wurtzite AlN (0001) film sandwiched between short-circuited RuO2-terminated SrRuO3(001) electrodes, 8 cation planes thick, cubic perovskite SrRuO3 strained to fit the film, single domain; spin-polarized r2SCAN+rVV10 on geometries relaxed without spin (remark: the same calculation in HSE06 missed its lab check; an electrode reconstructed; an interface reacted; sensitive to spin); conduction-band offset from the electrode Fermi level (P away from the interface): 3.18 eV; electron Schottky barrier height with polarization pointing toward the interface: 2.25 eV; p-type SBH (polarization away from the interface): 1.72 eV; Schottky barrier for holes Φ_Bp (P toward the contact): 2.65 eV
tetragonal (P4mm) BaTiO3(001) sandwiched between short-circuited Pt(001) electrodes, 13 cation planes thick, ending in BaO, fcc Pt strained to fit the film, abrupt single-domain model; RPBE on r2SCAN+rVV10 geometries (remark: the same calculation in HSE06 missed its lab check); conduction-band offset from the electrode Fermi level (P away from the interface): 0.50 eV; electron Schottky barrier height with polarization pointing toward the interface: 0.87 eV; p-type SBH (polarization away from the interface): 1.42 eV; Schottky barrier for holes Φ_Bp (P toward the contact): 1.05 eV
Pca21 ZrO2(001) capacitor with VO2-terminated SrVO3(001) electrodes under short-circuit boundary conditions, 8 cation planes thick, cubic perovskite SrVO3 strained to fit the film, abrupt single-domain model, polarization counted from cubic fluorite; PBEsol with a finer k-mesh on r2SCAN+rVV10 geometries (remark: the same calculation in HSE06 missed its lab check; the electrode is strained by up to 6.3%; an electrode reconstructed; sensitive to spin); conduction-band offset from the electrode Fermi level (P away from the interface): 1.04 eV; electron Schottky barrier height with polarization pointing toward the interface: 2.12 eV; p-type SBH (polarization away from the interface): 2.82 eV; Schottky barrier for holes Φ_Bp (P toward the contact): 1.74 eV
a shorted capacitor of wurtzite AlN (0001) between VN(110) electrodes, 8 cation planes thick, rock-salt VN strained to fit the film, abrupt single-domain model; HSE06 band edges on the r2SCAN+rVV10 line-up (remark: this method missed its lab check; the electrode is strained by up to 7.3%; an electrode reconstructed); conduction-band offset from the electrode Fermi level (P away from the interface): 3.12 eV; electron Schottky barrier height with polarization pointing toward the interface: 2.61 eV; p-type SBH (polarization away from the interface): 2.53 eV; Schottky barrier for holes Φ_Bp (P toward the contact): 3.05 eV